Computed values

Ru(EtCp)2 adsorbed on Ru(0001) precovered with 3.8 CO per nm², A = 1.59 nm² | optB88-vdW//rev-vdW-DF2 (remark: the same calculation in rev-vdW-DF2 missed its lab check on clean surfaces) | energy of adsorption (negative = exothermic): -1.81 eV | change in adsorption energy relative to the clean surface (positive = weaker binding): -0.36 eV
Ir(Me-amd)(CO)2 adsorbed on Ir(111) precovered with 7.4 O per nm², 1.61 nm² cell, Me-amd: N,N'-dimethylacetamidinate | r²SCAN+rVV10//rev-vdW-DF2 (remark: the same calculation in rev-vdW-DF2 missed its lab check on clean surfaces) | energy of adsorption (negative = exothermic): -3.00 eV | change in adsorption energy relative to the clean surface (positive = weaker binding): 0.96 eV